Computed values

Calculations on a (100) slab of orthorhombic ordered Cd0.8Zn0.2S (space group Imm2) (6.1-Å-thick slab) with r2SCAN yield an ionization potential (IP) of 6.13 eV.
Calculations on a 2D form of rhombohedral Th2S2SeH2 (space group R-3m) (1L) with TASK yield a calculated lowest direct bandgap of 3.942 eV.
With MACE-MPA-0 (machine-learned potential), we obtain for Ti2NbIn (space group P4/mmm) a lowest q = 0 optical phonon frequency ν_opt (minus sign if imaginary) of 120.4 cm⁻¹.
With PBEsol, we obtain for the (100) surface of BaCo2Ge2 (space group I4/mmm) (7.9 Å film) a density of states within about 0.2 eV of the Fermi energy of 0.830 states/eV per atom.
Calculations on monoclinic TiRbSe2 (space group C2/c) with HSE06 yield a max. atomic spin moment ms of 0.881 Bohr magnetons.
Calculations on Te_Cl in tetragonal Rb2GeCl4Br2 (space group I4/mmm) (1 out of 16) with r²SCAN+rVV10 yield an energy of substitution of 2.92 eV.
With EAM (force field), we obtain for a (101) slab of tetragonal CuPt3Co2 (space group P4/mmm) (7.8-Å-thick slab) a surface energy of 2.62 J m⁻².
Calculations on S substituting for O (next to 2 Fe and 2 Ti) in FeTi2O5 (space group P-1) (1 in 20) with r2SCAN yield an energy of substitution of 3.76 eV.
Calculations on Cu2Zn3 (space group Fdd2) with HISS yield a density of states within about 0.4 eV of the Fermi energy of 0.154 states/eV per atom.
Calculations on monoclinic W3Se2S3Te (space group Cm) with PET-OMat-S+D3(BJ) (machine-learned potential) yield a formation enthalpy of -0.67 eV/atom.
Calculations on a (110) slab of tetragonal Al5Rh4Ru (space group P4/mmm) (8.4-Å-thick slab) with LDA (remark: doubtful: it includes the strain energy of another functional's geometry) yield a surface energy of 2.41 J m⁻².
With LDA, we obtain for Ta_Rh in CsCl-type InRh (doped with 3.12% tantalum) a density of states within about 0.4 eV of the Fermi energy of 0.484 states/eV per atom.
Calculations on tetragonal Sn2PbSSe2 (space group I4/mmm) with PET-OMat-S (machine-learned potential) yield a formation enthalpy of -0.47 eV/atom.
Calculations on the (010) surface of Si2CGe (space group C2/m) (3.5 Å film) with PBEsol yield a density of states within about 0.2 eV of the Fermi energy of 0.066 states/eV per atom.
With B3LYP, we obtain for N substituting for O (2-fold site) in Ca3Ga2O6 (space group I4/mmm) (4.17% N) a calculated largest Eg near the Fermi energy of 2.485 eV, a calculated gap between the highest occupied and lowest unoccupied levels of 2.485 eV, a total spin moment per cell of 1 Bohr magnetons and a max. atomic spin moment ms of 0.657 Bohr magnetons.
Calculations on a (110) slab of cubic BiAgMg (space group F-43m) (16.4-Å-thick slab) with HSE06 yield a density of states within about 0.2 eV of the Fermi energy of 0.142 states/eV per atom.
Calculations on Hf_V in tetragonal VTa2Si2 (space group P4/mbm) (1 out of 6) with PBEsol+DMFT yield a maximum PM-phase persistent d-shell moment of 0.477 Bohr magnetons and a highest instantaneous on-site magnetic moment of the d electrons of 1.904 Bohr magnetons.
Calculations on N substituting for O (4-fold site) in NaBa2Ta3O9 (space group P-3m1) (1 in 18) with r2SCAN yield a density of states within about 0.4 eV of the Fermi energy of 0.178 states/eV per atom.
Calculations on orthorhombic K3H2F (space group Immm) with PBEsol yield a hole effective mass (harmonic mean over directions) of 1.683 m₀, an isotropic shear modulus μ (Hill approximation) of 13.21 GPa, a Young's modulus (Voigt–Reuss–Hill average) of 32.27 GPa, a Poisson's ratio νH in the Hill approximation of 0.222 and a polycrystalline longitudinal elastic wave velocity vl of 4.458 km/s.
Calculations on MnPt4Ni4 (space group I4/mmm) with r2SCAN yield a lattice parameter a of 8.019 angstrom, a c of 3.700 angstrom, a crystallographic density Dx of 14.94 g/cc, an average nearest-neighbor distance of 2.583 angstrom and a mean Ni–neighbor distance (12 nearest neighbors) of 2.634 angstrom.
Calculations on a (100) slab of monoclinic NiCuSrF6 (space group C2) (10.8-Å-thick slab) with r2SCAN yield a max. atomic spin moment ms of 1.752 Bohr magnetons.
Calculations on Nb3CN2 (space group R32) with r2SCAN yield a density of states within about 0.4 eV of the Fermi energy of 0.352 states/eV per atom.
With r2SCAN, we obtain for Ta_Ti in rhombohedral TiLi2TeO6 (space group R3) (1 out of 4) an energy of substitution of 0.79 eV.
With PBEsol, we obtain for N_H in hexagonal AlIrCeH2 (space group P6_3/mmc) (1 out of 12) an energy of substitution of -0.85 eV.